DFT results

Calculations on orthorhombic O6SSr3 [Cmc21, No. 36] with r²SCAN yield a phonon cut-off frequency ν_max of 1137 cm^-1, a highest LO phonon frequency at Γ of 1137 cm^-1, a DOS-weighted average phonon frequency ωav of 372 cm^-1, a ΘD from the first moment of the phonon DOS of 714 K, a largest gap in the vibrational density of states (VDOS) of 348 cm^-1 and a ZPVE of 69.2 meV/atom.

Calculations on Ti3VO8 [C222] with r²SCAN+U (remark: has imaginary modes) yield a most negative phonon frequency of -57 cm^-1, a phonon cut-off frequency ν_max of 802 cm^-1 and a highest LO phonon frequency at Γ of 797 cm^-1.

Calculations on electrons in AgBSe2 [P-1] with HSE06 + SOC yield a thermopower at room temperature for a doping level of 1e+18 cm⁻³ of -413 μV/K, a thermopower at room temperature for a doping level of 1e+19 cm⁻³ of -223 μV/K, a thermopower at room temperature for a doping level of 1e+20 cm⁻³ of -82 μV/K and a thermopower at room temperature for a doping level of 1e+21 cm⁻³ of -21 μV/K.

Calculations on electrons in rucklidgeite (PbBi2Te4) [R-3m] with HSE06 + SOC yield a thermopower at room temperature for a doping level of 1e+18 cm⁻³ of -157 μV/K, a thermopower at room temperature for a doping level of 1e+19 cm⁻³ of -109 μV/K and a thermopower at room temperature for a doping level of 1e+20 cm⁻³ of -31 μV/K.